Compound & System & Theory & Length of the new Ge-N bond in the product [Å] & Length of the new H-In bond in the product [Å] \\
\hline
clean InN(10$\bar{1}$0) surface & reaction GeH4(g) → GeH3* + H* (dissociative adsorption; GeH3 goes to the N atom and H to the In atom) at two top atoms that face each other across a trough (bare In and bare N), 1.61 nm² cell & r2SCAN+rVV10 & 1.88 & 1.75 \\